Crystal & System & Theory & Remark & pre-modification mean ICOHP of the Pt-Pt back bonds that survive, at surface Pt that becomes bonded to 1 added O [eV] & Mean ICOHP of the intact Pt–Pt back bonds after modification, for surface Pt bonded to 1 added O [eV] \\
\hline
O adsorbed on clean Pt(111), coverage 1.2 nm⁻² & 0.80 nm² cell & r2SCAN+rVV10 & from a provisional projection; r2SCAN+rVV10's magnetism here may be an artefact & -1.08 & -0.93 \\